crystal & symmetry & functional & remark & net spin moment [μB/atom] \\
\hline
monoclinic ThBC$_2$P & #5 & DFT-r2SCAN & - & 0.00 \\
rhombohedral Ga$_4$Ca$_3$As & #166 & DFT-r2SCAN & - & 0.00 \\
RbCO2N6 & P-1 & r²SCAN+rVV10 & - & 0.00 \\
RhBe4Ge & F-43m & DFT-PBE & - & 0.00 \\
orthorhombic Al$_4$Tb & #74 & DFT-r2SCAN & 4f moments left out & 0.00 \\
K$_3$TiPt$_2$ & P-3m1, trigonal & DFT-PBEsol & - & 0.00 \\
monoclinic BiLiO$_2$ & #13 & DFT-r2SCAN & - & 0.00 \\
rhombohedral Ba$_3$SiO & #148 & DFT-HSE06 & - & 0.00 \\
hexagonal Al$_6$Ga$_3$Co$_2$Sr & #191 & DFT-r2SCAN & - & 0.00 \\
InAl3As4 & I-42m & r²SCAN+rVV10 & - & 0.00 \\
monoclinic Hg$_2$AgTe$_2$I & #8 & HSE06+D3 & - & 0.00 \\
Mn5Se4S & R-3m & r²SCAN+rVV10 & - & 0.00 \\
monoclinic Mo$_3$O$_{12}$B$_2$ & #8 & DFT-r2SCAN & - & 0.00 \\
monoclinic Sn$_2$InAgS$_4$ & #12 & r²SCAN+rVV10 & - & 0.00 \\
TiMoRe2 & Fm-3m & DFT-PBE & - & 0.00 \\
hexagonal ordered Mg$_{0.75}$Zn$_{0.25}$ & #194 & DFT-r2SCAN & - & 0.00 \\
orthorhombic CdAg$_3$Mg$_2$La$_3$ & #38 & DFT-r2SCAN & - & 0.00 \\
tetragonal ErOI & #129 & r²SCAN+rVV10 & 4f moments left out & 0.00 \\
tetragonal Rh$_2$ThSi$_2$ & #139 & rev-vdW-DF2 & - & 0.00 \\
trigonal OsLaNaH$_6$ & #156 & r²SCAN+rVV10 & - & 0.00 \\
tetragonal SnIn$_3$Ba & #107 & DFT-PBEsol & - & 0.00 \\
tetragonal RhRuZr$_2$Sb$_2$ & #115 & DFT-r2SCAN & - & 0.00 \\
Ga3AlN4 & Pmm2 & DFT-HSE06 & - & 0.00 \\
monoclinic Bi$_2$AuPd$_4$ & #12 & r²SCAN+rVV10 & - & 0.00 \\